crystal	symmetry	system	theory	remark	result
CCHCHCCHC* fragmentation step giving CCHCHC* + CHC* on an Co(0001) slab	-	-	RPBE//rev-vdW-DF2	the saddle has no imaginary mode on a rigid slab; the barrier may be too low, as DFT didn't follow the whole path	energy barrier for the surface reaction from the adsorbed initial state 1.02 eV
molecular O$_{2}$ interstitial defect in low-density a-InGaZnO$_{4}$ (5.24 g/cc)	-	at the edge of a void, where it stays an S = 1 O$_{2}$ molecule at net charge 0, neither O attached to a metal atom	r2SCAN	a learned potential made the glass; not checked against measurements, and a related check on crystals missed; one site in one model; includes a lasting rearrangement of the glass; in a larger cell the conduction band may take its electrons	double acceptor level (2-/-) below E$_{c}$ -0.18 eV
the reaction Mo((CH3)3CN)2(N(CH3)2)2* → Mo(CH3C(CH2)(CH3)N)((CH3)3CN)(N(CH3)2)2* + H* on Mo(110) precovered with 4.6 O per nm²	-	1.75 nm² cell	harmonic transition-state theory on r2SCAN+rVV10//rev-vdW-DF2	the same calculation in rev-vdW-DF2 missed its lab check on clean surfaces' barriers; may be too fast, as any rise to the separated fragments isn't counted	log10 k$_{f}$(200 °C) in s⁻¹ 1.6; log10 k$_{f}$(300 °C) in s⁻¹ 3.5; log10 k$_{f}$(400 °C) in s⁻¹ 4.8; log10 of the probability of reaction per impinging gas molecule at 300 °C, provided the layer does not block it 0.0
WCoP	Pnma	r2SCAN structure, axes b < a < c	LAK + Boltzmann transport with a constant mean free path	the same calculation in r2SCAN missed its lab check; the mean Hall coefficient's sign depends on the scattering that is assumed; so anisotropic that a polycrystal's value can lie far from the mean	initial slope dρ_H/dB of the ordinary Hall resistivity for B ∥ a at 295 K (negative if electron-like) 1.57 ×10⁻¹⁰ m³/C; ordinary Hall effect (OHE) coefficient in a weak b-axis magnetic field at 295 K (negative for electrons) -6.49 ×10⁻¹⁰ m³/C; ordinary part of the weak-field Hall coefficient at 295 K for H//c (R$_{H}$ < 0 if electron-like) -1.05 ×10⁻¹⁰ m³/C; orientation-averaged normal Hall coefficient at 295 K (low field, negative for n-type conduction) -1.99 ×10⁻¹⁰ m³/C
a free-standing (011) film of 8 cation layers cut from polar orthorhombic (Pca21) ZrO2	-	polar axis c, with 1 × (F⁻ added on the positive face and H⁺ added on the negative face) per 38 Å² cell	r2SCAN+rVV10	not checked against measurements	mean nearest-neighbor cation–anion distance in cation layer 1 from the polarization's positive face 2.084 Å; mean nearest-neighbor cation–anion distance in cation layer 2 from the polarization's positive face 2.142 Å; mean nearest-neighbor cation–anion distance in cation layer 3 from the polarization's positive face 2.151 Å; mean nearest-neighbor cation–anion distance in cation layer 4 from the polarization's positive face 2.148 Å; mean nearest-neighbor cation–anion distance in cation layer 5 from the polarization's positive face 2.147 Å; mean nearest-neighbor cation–anion distance in cation layer 6 from the polarization's positive face 2.145 Å
TiN	Fm-3m	Cr on Ti's site at the coherent twin boundary through the cations on (111)	r2SCAN	-	Bader charge of Cr at the site nearest the fault plane 1.33 e; shortest interatomic distance from Cr at the site adjacent to the fault plane (closest site) 2.131 Å; Q$_{Bader}$(Cr), far from the fault 1.56 e; d$_{NN}$(Cr) far from the fault 2.088 Å; relaxation volume far from the fault -1.1 Å³
reaction Ru(C2H5)Cp(CO)2* → RuCp(CO)2* + C2H5* on Ru(10-15)	-	-	r2SCAN+rVV10//rev-vdW-DF2	the same calculation in rev-vdW-DF2 missed its lab check	energy barrier for the surface reaction from the adsorbed initial state 1.11 eV; apparent activation energy relative to the gas-phase reactant -2.91 eV
gas-phase reaction IrCl(CO)2 → Ir(CO)2 + Cl	-	-	a collision-limit estimate on r2SCAN-D4//PBE0-D3(BJ)	not checked against measurements; spin-orbit coupling is treated only roughly	log10 of an upper bound on the high-pressure rate constant in s⁻¹ at 200 °C -28.4; log10 of an upper bound on the high-pressure rate constant in s⁻¹ at 300 °C -20.6; log10 of an upper bound on the high-pressure rate constant in s⁻¹ at 400 °C -15.2
Co substituting for Al at the Σ5 (310)[001] symmetric tilt grain boundary in CsCl-type RuAl	-	one solute atom per 0.84 nm²	r2SCAN	not checked against measurements; the host has moments that may be an artifact	Rice-Wang ΔW$_{sep}$ per solute, most favorable free-surface site on either side of the fracture (< 0 embrittling) 0.24 eV; Δ(2γ_int), solute at its most stable site on either fracture surface 0.05 J/m2; ΔE$_{seg}$,surf vs substitutional site in bulk RuAl, most stable site on either fracture surface, negative if bound 0.00 eV
α-aluminum(III) oxide	-	Fe atom occupying an Al lattice site	DD-RSH-CAM	less sure for a partly filled d or f shell; a charge may not be stable; the host's gap may be too wide; this method missed its lab check	double donor level (+/2+) above E$_{v}$ 1.01 eV; double donor level (+/2+) below E$_{c}$ 8.97 eV; double acceptor level (2-/-) above E$_{v}$ 9.69 eV; double acceptor level (2-/-) below E$_{c}$ 0.29 eV
Ti on an outer site of S in free-standing monolayer TiS3	-	-	HSE06	such values missed their lab check	double donor level (+/2+) above E$_{v}$ -0.01 eV; double donor level (+/2+) below E$_{c}$ 1.10 eV; CTL (+2/+1) w.r.t. vacuum -5.78 eV; donor level (0/+) above E$_{v}$ 0.60 eV; donor level (0/+) below E$_{c}$ 0.49 eV; CTL (+1/0) w.r.t. vacuum -5.16 eV
Ge on Sn's site in free-standing monolayer SnS (puckered)	-	-	r2SCAN+rVV10	a lower bound, as the guest's own compounds aren't counted; not checked against measurements	defect formation energy in the neutral charge state, Sn-rich limit, bulk diamond-cubic Ge as the Ge reservoir 0.49 eV; defect formation energy in the neutral charge state, S-rich limit, bulk diamond-cubic Ge as the Ge reservoir -0.28 eV
($\bar{2}$ 2 7)/($\bar{5}$ 5 3) asymmetric [110] tilt boundary with a misorientation of 45.0° in CsCl-structured NiAl	-	-	LAK + Landauer transport	the same calculation in r2SCAN missed its lab check on pure metals' clean boundaries	RA product 0.916 fΩ m²; mean electron reflection probability for incidence from the ($\bar{2}$ 2 7) grain 47.1 %; mean electron reflection probability for incidence from the ($\bar{5}$ 5 3) grain 50.2 %; area-normalized Landauer conductance 0.5312 ×10¹⁵ S/m²
α-cristobalite SiO$_{2}$(101) slab with single (Q3) silanols at a coverage of 4.9 nm⁻²	-	O atom (in Cl2OV; bonded to V; accepting an H bond from O) of the adsorbed product of the step O-H* + VOCl3 → O-VOCl2* + HCl, coverage = 0.61/nm2	r2SCAN+rVV10	the product may have lower forms	bond distance R(O–V) 1.57 Å; acceptor···H separation in the H bond accepted from O–H 1.98 Å; height above the topmost non-hydrogen atom of the adsorbate-free surface 1.4 Å
gaseous Au(PF3)	-	name: (trifluorophosphine)gold	ωB97M-V//ωB97X-D3(BJ)	-	energy of the optimised cation relative to the vertically ionised molecule -0.23 eV; anion energy change on optimisation from the neutral molecule's geometry -1.02 eV
the gas-phase dissociative ionization e⁻ + CuCl(C2Me2) → Cu(C2Me2) + Cl⁺ + 2 e⁻	-	C2Me2: 2-butyne	PBE0-D3(BJ)//ωB97X-D3(BJ)	not checked against measurements	thermochemical threshold E$_{th}$(0 K) 17.98 eV
Mg and Zr co-doped wurtzite AlN (16.7% and 16.7% of cation sites, respectively)	-	(0001) film, in-plane biaxial strain -2%, a single quasi-random Al$_{32}$Mg$_{8}$Zr$_{8}$N$_{48}$ configuration	PBEsol	the same calculation in r2SCAN+rVV10 missed its lab check	ε∞ (E ⊥ c) 5.39; electronic dielectric constant along [0001] 5.65
L10 TiGa	P4/mmm, No. 123	grain-boundary-free, perfectly rough surfaces (p = 0), orientationally averaged	r2SCAN + a Boltzmann size-effect model	not checked against measurements; its bulk resistivity comes from a calculation that missed its lab check	electrical resistivity as a 5 nm thin film at 295 K 27.2 μΩ·cm; electrical resistivity as a 10 nm thin film at 295 K 21.6 μΩ·cm; electrical resistivity as a 20 nm thin film at 295 K 18.8 μΩ·cm; electrical resistivity as a 50 nm thin film at 295 K 17.1 μΩ·cm
polar orthorhombic (Pca21) HfO$_{2}$ with La on 12.5% of the cation sites and Mo on 6.25% of the cation sites	-	σ = 0, Hf$_{26}$La$_{4}$Mo$_{2}$O$_{64}$ SQS (one configuration), lowest path found for P reversal of 32 f.u., no constraint on the path	PBEsol	not checked against measurements; the path passes a structure below both polar states	barrier height for polarization switching 15.2 meV per formula unit
adsorbed Si$_{2}$H$_{6}$ on Si-terminated CoSi$_{2}$(111)	-	-	rev-vdW-DF2	this method missed its lab check on binding energies; an adsorbed state has a lower form, perhaps behind a barrier	free energy of adsorption with harmonic vibrational contributions at 200 °C and 10 Pa 0.74 eV; free energy of adsorption with harmonic vibrational contributions at 300 °C and 10 Pa 0.95 eV; free energy of adsorption with harmonic vibrational contributions at 400 °C and 10 Pa 1.16 eV
HI/Ir(111), clean surface	-	adsorbed as the whole molecule, 0.98 per square nanometre	rev-vdW-DF2	the same calculation in r2SCAN+rVV10 missed its lab check; at best metastable, as a reacted form is lower in r2SCAN+rVV10	adsorption energy (negative if bound) -0.66 eV
outward migration of hydrogen at Pd(111)	-	θ_H = 1.7 atoms/nm², lowest minimum 2.15–4.3 Å deep → lowest subsurface minimum ≤ 2.15 Å deep, tunneling excluded	RPBE + harmonic transition-state theory on rescaled rev-vdW-DF2 geometries and vibrations	-	log₁₀(k/s⁻¹) at 200 °C 9.9; log₁₀(k/s⁻¹) at 300 °C 10.3; log₁₀(k/s⁻¹) at 400 °C 10.6
SrSnO$_{3}$ in its perovskite form	-	(111) layer, +2% equibiaxial strain, P21/c monodomain, pc axes a ≤ b ≤ c, constant-strain conditions at 0 K	PBEsol	not checked against measurements	smallest principal static dielectric constant ε$_{s}$,min 16.4; intermediate principal component of the diagonalized static dielectric tensor 18.3; largest principal static dielectric constant 19.9
wurtzite gallium mononitride	P6$_{3}$mc, No. 186	Cu atom occupying a Ga lattice site, charge -1, spin 1/2, about Cs symmetry, nucleus: Ga with 4 N at 1.92 to 1.97 Å, 3.14 Å from the atom with the most spin, mean of 2 alike	HSE06	the isotropic part lacks core polarization	gallium-69 hyperfine parameter along the principal axis of weakest coupling -20.0 MHz; intermediate-magnitude principal value of the ⁶⁹Ga hyperfine tensor -21.3 MHz; principal value of A(⁶⁹Ga) with the greatest magnitude -22.5 MHz